Calculations on CsCl-type CsBr (space group Pm-3m) ((110) plane strained biaxially by -1.6%) with LDA yield a hole conductivity effective mass (directional harmonic mean) of 0.861 m_e, an E(ε) − E(0) of 2.554 meV per atom and an average in-plane stress (tensile positive) of -0.756 GPa.
With r2SCAN+rVV10, we obtain for ReMoTe<sub>4</sub> (space group P-6m2) (at p = 2 GPa) a density of states N(E) averaged over approximately E<sub>F</sub> ± 0.2 eV of 0.577 states/eV per atom.
Calculations on ordered Ge<sub>1.75</sub>Si<sub>0.25</sub>C (space group P3m1) with LDA (remark: doubtful: it includes the strain energy of another functional's geometry) yield an enthalpy of formation of 0.60 eV atom⁻¹.
With LDA, we obtain for Pt<sub>3</sub>Co<sub>3</sub>ReMn<sub>2</sub>V<sub>3</sub> (space group P-1) a density of states N(E) averaged over approximately E<sub>F</sub> ± 0.4 eV of 0.864 states/eV per atom, a DOS spin polarization near E<sub>F</sub> of -1.76 % and a largest atomic spin magnetic moment of 1.895 μB.